DFT (r2SCAN) run on amorphous In-Ga oxide (In:Ga = 1:2), Ga atom (bonded to 4 O; 2.30 Å from the defect) at an O vacancy holding two H (charge 0; as two H on metals; the missing O was bonded to 2 In and 1 Ga; nearest metals Ga at 1.9 Å, Ga at 2.7 Å, In at 2.9 Å, Ga at 3.2 Å and In at 3.3 Å) (remark: not checked against measurements; a learned potential made the glass; with the core hole its sign may differ) finished: Ga 1s binding energy shift without final-state effects, relative to the Ga average in the defect-free film = -0.36 eV, initial-state gallium 1s core-electron binding energy minus that of the same atom without the defect = 0.09 eV